Calculated properties

DFT-r2SCAN gives orthorhombic PdK2Te2 in Immm, #71 an ion-clamped dielectric constant (r²SCAN) of 6.98.